MGGAC predicts that triclinic C3H7SbO2 (space group P-1) has a calculated smallest direct gap of 4.288 eV.